Simulation summary

Formula & Symmetry & Functional & Result \\
\hline
CoGa$_2$IrO$_8$ & Cmmm & r2SCAN+U & n(Ir 5d) per atom summed over filled states 6.2; mean energy of the filled iridium 5d states measured from the Fermi level -4.77 eV; n(O 2p) per atom summed over filled states 4.8; mean energy of the filled oxygen 2p states measured from the Fermi level -3.69 eV \\
C6H6LiNO4 & P21/c & r2SCAN+rVV10 & n(H 1s) per atom summed over filled states 0.6; VBM-referenced center of mass of the occupied H 1s partial DOS -6.32 eV \\